First-principles data

According to r2SCAN+rVV10, a surface Ru atom (bonded to O and 9 Ru, and to N of the adsorbate; 1.0 Å below the adsorbate-free surface's top heavy atom) beside intact adsorbed NH2 on Ru(0001), with a quarter layer of O in hcp hollows (2×2) (coverage 0.99 per nm²) has a ruthenium–oxygen bond length of 2.05 Å, a shortest Ru–Ru bond of 2.57 Å, a Ru-Ru bond length (max) of 2.91 Å and a r(Ru_surf–N_ads) of 2.14 Å.